a lone Sn adatom on stepped Au(111) at the B step (triangular microfacet) was studied in RPBE (remark: the same calculation in r2SCAN+rVV10 missed its lab check on barriers), where its upper-terrace surface diffusion activation energy, hop mechanism equals 0.061 eV, its energy barrier for hops parallel to the step, at its lower edge equals 0.224 eV, its step-edge crossing barrier for a downward hop, referenced to the adatom at the upper edge equals 0.368 eV, its EES (hopping), descent saddle relative to terrace saddle equals 0.272 eV, its downhill exchange barrier at the step, from the upper edge equals 0.064 eV and its step-edge (Ehrlich–Schwoebel) barrier for interlayer exchange, descent saddle minus terrace saddle equals -0.032 eV.

a single Al adatom at an Bi-substituted B-type step of Al(111), with every second edge atom replaced by Bi was studied in DFT (PBEsol) (remark: the same calculation in r2SCAN+rVV10 missed its lab check on barriers; it may sink or react before it hops; the added element's arrangement is assumed), where its upper-terrace surface diffusion activation energy, hop mechanism equals 0.089 eV.